DFT results

Formula & Space group & Method & Cell volume per atom [Å^3/atom] \\
\hline
orthorhombic GaLi$_{3}$P$_{2}$ & Ibam & DFT (r2SCAN) & 16 \\